Computed values

At the r²SCAN level, a Ga atom (with a share of the trapped electrons; neighbours O at 1.84, 1.96 and 1.97 Å; nearest metal Zn at 2.44 Å; 1.64 Å from the defect) at an O vacancy holding one H (charge -1; as H on metal; the missing O was bonded to 2 Ga and 2 Zn; nearest metals Ga at 1.6 Å, Zn at 1.7 Å, Zn at 2.0 Å, Ga at 2.5 Å and Zn at 3.4 Å) in amorphous InGaZnO4 cooled from the melt at 3 K/ps (remark: a learned potential made the glass; it may ionize in a larger cell; metals trap two of the electrons, and in HSE06 such forms are almost never as stable as charge +1) shows a change in s-orbital occupation in the atomic sphere relative to the same atom in the defect-free structure of 0.12.
At the r²SCAN level, a Ga atom (with a share of the trapped electrons; neighbours O at 1.86, 1.89 and 1.94 Å; nearest metal Ga at 2.48 Å; 1.39 Å from the defect) at an O vacancy with one H 2.1 Å away (charge -1; as H on metal; the missing O was bonded to 2 Ga and 1 Zn; the metals nearest to the vacant site are Ga at 1.4 Å, Ga at 1.4 Å, Zn at 2.1 Å, In at 3.1 Å and Zn at 3.1 Å) in amorphous In-Ga-Zn oxide (In:Ga:Zn = 1:1:2) (remark: a learned potential made the glass; metals trap two of the electrons, and in HSE06 such forms are almost never as stable as charge +1) shows a change in s-orbital occupation in the atomic sphere relative to the same atom in the defect-free structure of 0.08.
At the r²SCAN level, an In atom (with a share of the trapped electrons; neighbours O at 2.17, 2.29, 2.31 and 2.34 Å; nearest metal Ga at 2.60 Å; 3.25 Å from the defect) at interstitial H (charge -1; as a hydroxyl; nearest metals Ga at 2.4 Å, Ga at 2.5 Å, Ga at 2.6 Å, Ga at 2.6 Å and In at 2.8 Å) in amorphous indium-gallium oxide (1:2 In:Ga) (remark: a learned potential made the glass; metals trap two of the electrons, and in HSE06 such forms are almost never as stable as charge +1; includes a lasting rearrangement of the glass) shows a change in s-orbital occupation in the atomic sphere relative to the same atom in the defect-free structure of 0.16.
At the r²SCAN level, a Ga atom (with a share of the trapped electrons; neighbours O at 1.85 and 1.88 Å; H at 1.60 Å; nearest metal In at 2.57 Å; 1.27 Å from the defect) at an O vacancy with one H 2.4 Å away (charge -1; as H on metal; the missing O was bonded to 1 In and 2 Ga; the metals nearest to the vacant site are Ga at 1.3 Å, In at 1.9 Å, Ga at 2.2 Å, Ga at 3.6 Å and In at 3.6 Å) in amorphous indium-gallium oxide (1:1 In:Ga) (remark: a learned potential made the glass; metals trap two of the electrons, and in HSE06 such forms are almost never as stable as charge +1) shows a change in s-orbital occupation in the atomic sphere relative to the same atom in the defect-free structure of 0.12.
According to r²SCAN, a Zn atom (with a share of the trapped electrons; neighbours O at 1.89, 2.04 and 2.07 Å; nearest metal In at 2.56 Å; 2.62 Å from the defect) at interstitial H (charge -1; as a hydroxyl; nearest metals Zn at 2.6 Å, Zn at 2.7 Å, In at 2.7 Å, Ga at 3.0 Å and Zn at 3.2 Å) in amorphous oxide with a metal composition of In:Ga:Zn = 2:1:2 (remark: a learned potential made the glass; it may ionize in a larger cell; metals trap two of the electrons, and in HSE06 such forms are almost never as stable as charge +1; includes a lasting rearrangement of the glass) has a change in s-orbital occupation in the atomic sphere relative to the same atom in the defect-free structure of 0.05.
At the r²SCAN level, a Ga atom (with a share of the trapped electrons; neighbours O at 1.95, 1.98, 2.05 and 2.15 Å; nearest metal Zn at 2.75 Å; 1.56 Å from the defect) at an O vacancy with one H 3.0 Å away (charge -1; as H on metal; the missing O was bonded to 1 Ga and 2 Zn; the metals nearest to the vacant site are Ga at 1.6 Å, Zn at 1.7 Å, Zn at 2.0 Å, Zn at 3.0 Å and Zn at 3.2 Å) in amorphous oxide with a metal composition of In:Ga:Zn = 5:1:3 (remark: a learned potential made the glass; it may ionize in a larger cell; metals trap two of the electrons, and in HSE06 such forms are almost never as stable as charge +1) shows a change in s-orbital occupation in the atomic sphere relative to the same atom in the defect-free structure of 0.10.
At the r²SCAN level, a Zn atom (with a share of the trapped electrons; neighbours O at 2.00, 2.01 and 2.03 Å; nearest metal Zn at 2.61 Å; 1.9 Å from the defect) at an O vacancy (charge 0; the missing O was bonded to 4 Zn; nearest metals Zn at 1.6 Å, Zn at 1.9 Å, Zn at 1.9 Å, Zn at 3.0 Å and In at 3.6 Å) in amorphous In-Ga-Zn oxide (In:Ga:Zn = 1:1:4) (remark: a learned potential made the glass) shows a change in s-orbital occupation in the atomic sphere relative to the same atom in the defect-free structure of 0.05.
According to r²SCAN, an In atom (with a share of the trapped electrons; neighbours O at 2.19, 2.20, 2.26, 2.28 and 2.44 Å; nearest metal Ga at 3.07 Å; 1.91 Å from the defect) at an O vacancy (charge 0; the missing O was bonded to 2 In and 2 Ga; nearest metals Ga at 1.7 Å, In at 1.9 Å, Ga at 2.6 Å, In at 2.7 Å and Ga at 3.6 Å) in amorphous oxide with a metal composition of In:Ga:Zn = 2:3:1 (remark: a learned potential made the glass) has a change in s-orbital occupation in the atomic sphere relative to the same atom in the defect-free structure of 0.07.